We ran DFT-LDA on ZrSn3SSe7 (P3m1, #156) and found that its formation enthalpy is -0.6 eV per atom. We ran GGA-PBEsol on ScNb2B4 (Immm, #71) and found that its formation enthalpy is -0.9 eV per atom.